r2SCAN run on Au2SiTe4 (space group I-42m), (101) surface, 15.6 Å film finished: mean nearest-neighbor separation = 2.567 Å, film thickness t from the outermost nuclear positions = 14.61 Å, closest atom–atom distance = 2.485 Å
r2SCAN run on V2Cr2GaSe8 (space group Imm2), (110) surface, 10.1 Å film finished: mean nearest-neighbor separation = 2.411 Å, film thickness t from the outermost nuclear positions = 8.170 Å, closest atom–atom distance = 2.305 Å
r2SCAN run on In₂Au₆Pd(010) (space group C2/m), slab thickness = 4.1 Å finished: mean nearest-neighbor separation = 2.752 Å, film thickness t from the outermost nuclear positions = 2.833 Å, closest atom–atom distance = 2.736 Å
r²SCAN+D3(BJ) run on SnHf₃Se₆Te₂ (space group Cm), isolated sheet, 2-layer slab finished: mean nearest-neighbor separation = 2.703 Å, thickness d from the bottommost to the topmost atom = 9.926 Å, average interlayer distance d = 6.457 Å
HSE06 run on Zr₃Sr₂O₈(110) (space group C2/m), slab thickness = 5.6 Å finished: mean nearest-neighbor separation = 2.046 Å, film thickness t from the outermost nuclear positions = 4.360 Å, closest atom–atom distance = 1.862 Å
r2SCAN run on HfTaSi (space group I4/mmm), (001) surface, 14.5 Å film finished: mean nearest-neighbor separation = 2.726 Å, film thickness t from the outermost nuclear positions = 11.96 Å, closest atom–atom distance = 2.704 Å
HSE06 run on ZrS₂ (zirconium disulfide) (space group Fd3̄m), (001) facet, slab thickness = 12.9 Å finished: mean nearest-neighbor separation = 2.502 Å, film thickness t from the outermost nuclear positions = 10.81 Å, closest atom–atom distance = 2.439 Å
HSE06+D3 run on NbSe₂Br₂ (space group C2/m), isolated sheet, 1-layer slab finished: mean nearest-neighbor separation = 2.524 Å, thickness d from the bottommost to the topmost atom = 4.338 Å, lattice parameter along the a axis = 6.652 Å, cell parameter along the b axis = 11.63 Å
r2SCAN run on BiCaBa₂O₆(112̄0) (space group R3̄), slab thickness = 12.3 Å finished: mean nearest-neighbor separation = 2.210 Å, film thickness t from the outermost nuclear positions = 11.20 Å, closest atom–atom distance = 2.018 Å
PBEsol run on NiPt₃Fe₄(110) (space group P4/mmm), slab thickness = 3.8 Å finished: mean nearest-neighbor separation = 2.474 Å, film thickness t from the outermost nuclear positions = 1.886 Å, closest atom–atom distance = 2.337 Å
PBEsol run on NiBaSi, film with its surfaces parallel to the (001) planes, slab thickness of about 8 Å, indexed in the ordered cell, Si atoms nearest the surface replaced with Pb finished: mean nearest-neighbor separation = 2.582 Å, thickness d from the bottommost to the topmost atom = 7.292 Å, nearest-neighbor distance between a substituted site and the rest of the film = 2.527 Å
PBEsol run on Mo2C, (11-20) film, about 10 Å thick, with Cr for the outermost Mo finished: mean nearest-neighbor separation = 2.034 Å, thickness d from the bottommost to the topmost atom = 8.800 Å, nearest-neighbor distance between a substituted site and the rest of the film = 1.931 Å
r2SCAN run on NbTiCN(110) (space group C2/m), slab thickness = 7.8 Å finished: mean nearest-neighbor separation = 2.025 Å, film thickness t from the outermost nuclear positions = 6.966 Å, closest atom–atom distance = 1.964 Å
PBEsol run on Sn₄Fe(101) (space group P4/mcc), slab thickness = 6.4 Å finished: mean nearest-neighbor separation = 2.520 Å, film thickness t from the outermost nuclear positions = 5.078 Å, closest atom–atom distance = 2.459 Å
HSE06+D3 run on InSiTe₃ (space group P3̄1m), isolated sheet, 1-layer slab finished: mean nearest-neighbor separation = 2.563 Å, thickness d from the bottommost to the topmost atom = 3.772 Å, lattice parameter along the a axis = 7.055 Å
r2SCAN run on Ca4FeO5 (space group I4/m), (100) surface, 7.3 Å film finished: mean nearest-neighbor separation = 2.175 Å, film thickness t from the outermost nuclear positions = 6.926 Å, closest atom–atom distance = 2.060 Å
r2SCAN run on Pd₅PtGeSi₂(010) (space group Amm2), slab thickness = 22.3 Å finished: mean nearest-neighbor separation = 2.425 Å, film thickness t from the outermost nuclear positions = 20.61 Å, closest atom–atom distance = 2.320 Å
HSE06 run on Al₂BaTe₄(101) (space group P4/nbm), slab thickness = 13.1 Å finished: mean nearest-neighbor separation = 2.706 Å, film thickness t from the outermost nuclear positions = 12.37 Å, closest atom–atom distance = 2.441 Å
r2SCAN run on PtNbSi(010) (space group Pnma), slab thickness = 7.6 Å finished: mean nearest-neighbor separation = 2.477 Å, film thickness t from the outermost nuclear positions = 5.993 Å, closest atom–atom distance = 2.370 Å
r2SCAN run on Sc₆GeS₅(010) (space group C2/m), slab thickness = 5.5 Å finished: mean nearest-neighbor separation = 2.555 Å, film thickness t from the outermost nuclear positions = 3.801 Å, closest atom–atom distance = 2.459 Å
PBEsol run on TiCr2, (10-10) film, about 8 Å thick, with Fe for the outermost Cr finished: mean nearest-neighbor separation = 2.439 Å, thickness d from the bottommost to the topmost atom = 6.792 Å, nearest-neighbor distance between a substituted site and the rest of the film = 2.308 Å
PBEsol run on CrNbP(101̄0) (space group P6̄2m), slab thickness = 11.0 Å finished: mean nearest-neighbor separation = 2.397 Å, film thickness t from the outermost nuclear positions = 9.629 Å, closest atom–atom distance = 2.275 Å
r2SCAN run on AgFrS(010) (space group Cmcm), slab thickness = 13.7 Å finished: mean nearest-neighbor separation = 2.779 Å, film thickness t from the outermost nuclear positions = 14.06 Å, closest atom–atom distance = 2.347 Å
r2SCAN run on GaBa₂Se(001) (space group Cmcm), slab thickness = 9.0 Å finished: mean nearest-neighbor separation = 3.019 Å, film thickness t from the outermost nuclear positions = 7.438 Å, closest atom–atom distance = 2.412 Å